W(NtBu)2(NMe2)2 adsorbed on 4H-SiC(0001), with one H on each top Si atom, molecular adsorbate, areal density 0.64 nm⁻² | r²SCAN+rVV10 | deformation energy of the surface: 0.00 eV | adsorbate distortion energy: 0.01 eV | adsorbate-surface interaction energy relative to the deformed fragments: -0.62 eV | dispersion component of the adsorption energy from the nonlocal correlation functional: -0.58 eV
CoCp(CO)2 adsorbed on a free monolayer of MoS2, with one top S in 16 missing, molecular adsorbate, areal density 0.72 nm⁻² | r²SCAN+rVV10 (remark: at best metastable, as a reacted form is lower in r2SCAN+rVV10) | deformation energy of the surface: 0.00 eV | adsorbate distortion energy: 0.00 eV | adsorbate-surface interaction energy relative to the deformed fragments: -0.60 eV | dispersion component of the adsorption energy from the nonlocal correlation functional: -0.43 eV
WCl5 adsorbed on a free monolayer of WS2, coverage 0.72 per nm², intact | r²SCAN+rVV10 | deformation energy of the surface: 0.00 eV | adsorbate distortion energy: 0.00 eV | adsorbate-surface interaction energy relative to the deformed fragments: -0.47 eV | dispersion component of the adsorption energy from the nonlocal correlation functional: -0.36 eV | change in zero-point vibrational energy on adsorption: 0.01 eV | highest harmonic wavenumber of the adsorbate: 421 cm⁻¹
TaCl5 adsorbed on the clean AlN(10-10) surface, molecular adsorbate, areal density 1.08 nm⁻² | r²SCAN+rVV10 (remark: partly dissociated, with a bond stretched by over 18%; at best metastable, as a reacted form is lower in r2SCAN+rVV10) | deformation energy of the surface: 2.92 eV | adsorbate distortion energy: 5.92 eV | adsorbate-surface interaction energy relative to the deformed fragments: -14.45 eV | dispersion component of the adsorption energy from the nonlocal correlation functional: -0.70 eV | change in zero-point vibrational energy on adsorption: 0.04 eV | highest harmonic wavenumber of the adsorbate: 482 cm⁻¹
N2H4 adsorbed on bare bixbyite In2O3(111), coverage 0.56 per nm², intact | r²SCAN+rVV10 | deformation energy of the surface: 0.16 eV | adsorbate distortion energy: 0.09 eV | adsorbate-surface interaction energy relative to the deformed fragments: -1.83 eV | dispersion component of the adsorption energy from the nonlocal correlation functional: -0.23 eV | change in zero-point vibrational energy on adsorption: 0.09 eV | highest harmonic wavenumber of the adsorbate: 3525 cm⁻¹
ZnEt2 adsorbed on Cu(100), with half a layer of Cl in fourfold hollows (c(2×2)), molecular adsorbate, areal density 0.99 nm⁻² | r²SCAN+rVV10 | deformation energy of the surface: 0.01 eV | adsorbate distortion energy: 0.00 eV | adsorbate-surface interaction energy relative to the deformed fragments: -0.53 eV | dispersion component of the adsorption energy from the nonlocal correlation functional: -0.37 eV
CF2 adsorbate on the clean (0001) surface of rhenium, molecular adsorbate, areal density 0.95 nm⁻² | r²SCAN+rVV10 (remark: at best metastable, as a reacted form is lower in r2SCAN+rVV10) | deformation energy of the surface: 0.26 eV | adsorbate distortion energy: 0.62 eV | adsorbate-surface interaction energy relative to the deformed fragments: -3.59 eV | dispersion component of the adsorption energy from the nonlocal correlation functional: -0.26 eV | change in zero-point vibrational energy on adsorption: 0.03 eV | highest harmonic wavenumber of the adsorbate: 1031 cm⁻¹
Hf(NMe2)4 adsorbed on hydroxylated monoclinic ZrO2(-111), with 2.3 terminal OH, 2.3 bridging OH and 2.3 H2O per nm², molecular adsorbate, areal density 0.75 nm⁻² | r²SCAN+rVV10 (remark: partly dissociated, with a bond stretched by over 18%; at best metastable, as a reacted form is lower in r2SCAN+rVV10; a bond of the surface opens) | deformation energy of the surface: 2.34 eV | adsorbate distortion energy: 3.89 eV | adsorbate-surface interaction energy relative to the deformed fragments: -7.99 eV | dispersion component of the adsorption energy from the nonlocal correlation functional: -1.21 eV
SiH2I2 on bare wurtzite-structured ZnO(10-10), molecular adsorbate, areal density 0.75 nm⁻² | r²SCAN+rVV10 (remark: at best metastable, as a reacted form is lower in r2SCAN+rVV10) | deformation energy of the surface: 0.11 eV | adsorbate distortion energy: 0.03 eV | adsorbate-surface interaction energy relative to the deformed fragments: -1.24 eV | dispersion component of the adsorption energy from the nonlocal correlation functional: -0.43 eV | change in zero-point vibrational energy on adsorption: 0.01 eV | highest harmonic wavenumber of the adsorbate: 2286 cm⁻¹
adsorbed CH4 on β-Si3N4(0001) terminated with 6.0 Cl plus 6.0 NH per nm², molecular adsorbate, areal density 0.67 nm⁻² | r²SCAN+rVV10 | deformation energy of the surface: 0.00 eV | adsorbate distortion energy: 0.00 eV | adsorbate-surface interaction energy relative to the deformed fragments: -0.11 eV | dispersion component of the adsorption energy from the nonlocal correlation functional: -0.08 eV | change in zero-point vibrational energy on adsorption: 0.02 eV | highest harmonic wavenumber of the adsorbate: 3147 cm⁻¹
HNMe2 adsorbed on Si(111), with one F on each top Si atom, molecular adsorbate, areal density 0.87 nm⁻² | r²SCAN+rVV10 (remark: an idealized termination) | deformation energy of the surface: 1.77 eV | adsorbate distortion energy: 0.08 eV | adsorbate-surface interaction energy relative to the deformed fragments: -2.51 eV | dispersion component of the adsorption energy from the nonlocal correlation functional: -0.32 eV
W(NtBu)2(NMe2)2 adsorbed on Ge(100)-(2×1), with one H on each dimer atom, coverage 0.39 per nm², intact | r²SCAN+rVV10 | deformation energy of the surface: 0.01 eV | adsorbate distortion energy: 0.02 eV | adsorbate-surface interaction energy relative to the deformed fragments: -0.76 eV | dispersion component of the adsorption energy from the nonlocal correlation functional: -0.59 eV